Calculated properties

With PBEsol on r²SCAN geometries, we obtain for vacancy-assisted niobium migration in dititanium nitride (P4_2/mnm, no. 136) (replacing titanium, with a titanium-site vacancy as its partner) (remark: not checked against measurements; activation energies built on it missed their lab check) a 3D migration barrier of 2.84 eV and a maximum saddle-point energy of the dopant-moving jumps, with the lowest dopant–vacancy pair as zero of 2.84 eV.